{"compound": "bare W(110)", "system": "reaction Mo(PhEt)2 → C16H19Mo* + H* (by C-H scission; Mo(PhEt)2 = bis(ethylbenzene)molybdenum) at a full inhibitor layer of bis(dimethylamino)dimethylsilane (bound by SiMe2(NMe2)2 → SiC4H12N* + C2H6N*; 1.3 per nm²), 1.48 nm² cell", "method": "optB88-vdW//r²SCAN+rVV10", "remark": "not checked against measurements; a structure isn't fully relaxed; the inhibitors move aside, over an unknown barrier", "apparent barrier (transition state vs. separated reactants) [eV]": 0.52, "inhibitor-induced shift in transition-state energy (inhibited minus uninhibited surface, each at its best site) [eV]": 3.41, "energy of the adsorbed products relative to the separated reactants [eV]": -0.69}